First-principles data

Task: estimate the DFT-PBE result for dolomite CaMgC2O6 (R-3) (remark: doubtful).
Answer: hole eff. mass (directional harmonic avg.) 3.837 m_e

Task: estimate the DFT-r2SCAN result for WHfN2 (P-6m2) (on the lattice of WMoN2).
Answer: density of states within about 0.2 eV of the Fermi energy 0.141 states/eV per atom, direction-averaged ω$_p$ 2.012 eV, ab-plane unscreened plasma frequency 2.367 eV, direction-averaged ρλ 42.72 10⁻¹⁶ Ω m², in-plane ρλ product 31.60 10⁻¹⁶ Ω m² and ρ$_{0λ}$ along c 144.2 10⁻¹⁶ Ω m²

Task: estimate the SCAN result for A15 Nb$_3$Sb (remark: doubtful).
Answer: density of states within about 0.2 eV of the Fermi energy 0.433 states/eV per atom

Q: What does DFT-PBEsol give for AlNi$_2$Ti (Fm$\bar{3}$m)?
A: The formation enthalpy is -0.64 eV/atom.

Task: estimate the DFT-r2SCAN result for Ag$_2$NbTa (P4/mmm) (remark: doubtful).
Answer: density of states within about 0.2 eV of the Fermi energy 0.887 states/eV per atom

Q: What does DFT-PBEsol give for Ag$_2$InY (Fm$\bar{3}$m)?
A: The density of states within about 0.2 eV of the Fermi energy is 0.344 states/eV per atom, the mean Fermi speed is 7.278 10⁵ m/s, the arithmetic mean of the Voigt and Reuss shear moduli is 28.53 GPa, the VRH Young's modulus is 77.38 GPa, the elastic stiffness c11 is 107.3 GPa and the elastic stiffness c12 is 81.07 GPa.

Q: What does DFT-r2SCAN give for PdAgSn2 (P-3m1) (on the lattice of PdNiSn2)?
A: The density of states within about 0.2 eV of the Fermi energy is 0.283 states/eV per atom, the mean Fermi speed is 11.62 10⁵ m/s, the direction-averaged ω$_p$ is 7.816 eV, the ab-plane unscreened plasma frequency is 8.326 eV, the intraband plasma energy for polarisation parallel to the c axis is 6.681 eV and the direction-averaged ρλ is 10.22 10⁻¹⁶ Ω m².

Q: What does SevenNet-l3i5 (machine-learned potential) give for CuWAl6 (P4/mmm)?
A: The average volume per atom is 14.7 A^3/atom.